Simulation summary

Q: What does PET-OMAD-S+D3(BJ) (machine-learned potential) give for SnZnCu<sub>2</sub>SeS<sub>3</sub> (P1, triclinic)?
A: The mixing enthalpy with respect to I-4 Cu<sub>2</sub>ZnSnS<sub>4</sub> and I-4 Cu<sub>2</sub>ZnSnSe<sub>4</sub> is 1.859 meV/atom.